At the r2SCAN meta-GGA level, RbBiO2 (C2/c) shows an rms deviation of oxygen atoms from their equilibrium positions along one axis at 0 K of 6.5 pm, an rms deviation of oxygen atoms from their equilibrium positions along one axis at 300 K of 13.1 pm, an rms deviation of rubidium atoms from their equilibrium positions along one axis at 0 K of 5.1 pm, an rms deviation of rubidium atoms from their equilibrium positions along one axis at 300 K of 13.3 pm, an rms deviation of bismuth atoms from their equilibrium positions along one axis at 0 K of 3.6 pm and an rms deviation of bismuth atoms from their equilibrium positions along one axis at 300 K of 11.5 pm.